Simulation summary

crystal	space group	case	functional	remark	result
diamond-cubic carbon	-	vacancy-mediated In diffusion on the C sublattice, q=+1	DFT-HSE06	At the highest saddle the closed shell isn't the lowest electronic state	migration barrier (in all three dimensions) 11.26 eV
Ag₂Ga₂Te₃Se (1 1 0) surface	C2	Se termination above Ga, from the bulk band edges	r²SCAN+rVV10	-	ionization energy 5.37 eV